Computed values

Crystal, System, Theory, Remark, V(r = 0.2 Å) [eV], V(r = 0.25 Å) [eV], V(r = 0.3 Å) [eV], V(r = 0.35 Å) [eV], V(r = 0.4 Å) [eV], V(r = 0.45 Å) [eV]
single gas-phase pair of neutral K and Br atoms, "lowest-energy electronic solution found, vs. two non-interacting atoms", scalar-relativistic ωB97M-V, not checked against measurements, 12080.4, 7376.0, 4802.6, 3313.0, 2389.3, 1728.0